Computed values

[HSE06] SiO2 on a Si(110) substrate, Si dangling bond (backed by three Si, a centre of the Pb family) with added Cl near the interface, located in Si, interface 2 at a distance of 0.8 Å (remark: one site in one model; the site was built around H, so may be tight; a lower structure may be missing; not checked against measurements): passivation reaction energy (negative if exothermic) exchanging atoms with Cl2 molecules (Fermi level at mid-gap of Si) = -1.60 eV, passivation reaction energy (negative if exothermic) from HCl, releasing 1/2 H2 (Fermi level at mid-gap of Si) = -0.62 eV
[HISS] Si2N2O on a Si(001) substrate, Si dangling bond (backed by three Si, a centre of the Pb family) with added Cl near the interface, located in Si, interface 1 at a distance of 0.9 Å (remark: one site in one model; the site was built around H, so may be tight; a lower structure may be missing; not checked against measurements): passivation reaction energy (negative if exothermic) exchanging atoms with Cl2 molecules (Fermi level at mid-gap of Si) = -1.54 eV, passivation reaction energy (negative if exothermic) from HCl, releasing 1/2 H2 (Fermi level at mid-gap of Si) = -0.52 eV